Calculated properties

Crystal & Space group & Case & Theory & Remark & Result \\
\hline
monoclinic HfO$_2$ & - & Zr$_{\mathrm{Hf}}$-La$_{\mathrm{Hf}}$, total magnetization (μB): 2 for q = +1, 1 for q = 0 & HSE06 + one-dimensional multiphonon theory & the host also self-traps holes; from an extrapolated curve; such values missed their lab check badly, and real capture can be far faster & direct multiphonon capture cross-section at 300 K (hole capture at charge 0) 4.1e-16 cm²; direct multiphonon capture cross-section at 150 K (hole capture at charge 0) 5.1e-17 cm²; direct multiphonon capture cross-section at 450 K (hole capture at charge 0) 1.2e-15 cm²; direct multiphonon capture coefficient at 300 K (hole capture at charge 0) 2.7e-09 cm³/s; activation energy of the capture cross-section near 300 K (hole capture at charge 0) 0.08 eV \\
beta-Si$_3$N$_4$ & - & H$_{\mathrm{i}}$-H$_{\mathrm{i}}$, total magnetization (μB): 0 for q = +2, 1 for q = +1 & r2SCAN + one-dimensional multiphonon theory with HSE06 coupling & one charge is never the lowest (negative U); the pair isn't bound at some charges; one vibration describes it poorly; from an extrapolated curve; other routes probably dominate; such values missed their lab check badly, and real capture can be far faster & direct multiphonon capture cross-section at 300 K (electron capture at charge +2) 5.2e-15 cm² \\
monoclinic indium gallium zinc oxide (InGaZnO$_4$) & No. 10 & W$_{\mathrm{In}}$-Hf$_{\mathrm{In}}$, ordered cation sublattice, on the In site of 6 O neighbours (2.19 Å mean bond length) and the In site of 6 O neighbours (2.19 Å mean bond length), net spin 1 μB at +3, 2 μB at +2, in a metastable state at +3 & r2SCAN + one-dimensional multiphonon theory with HSE06 coupling & the pair isn't bound at some charges; from an extrapolated curve; other routes probably dominate; such values missed their lab check badly, and real capture can be far faster & direct multiphonon capture cross-section at 300 K (electron capture at charge +3) 1.6e-16 cm² \\
rutile (TiO$_2$) & - & Co$_{\mathrm{Ti}}$ defect, total magnetization (μB): 4 for q = -1, 3 for q = -2 & DD-r2SCAN + one-dimensional multiphonon theory with HSE06 coupling & the spin is unsure; depends on the cell's size; depends on where the coupling is taken; such values missed their lab check badly, and real capture can be far faster & direct multiphonon capture cross-section at 300 K (electron capture at charge -1) 3.8e-21 cm² \\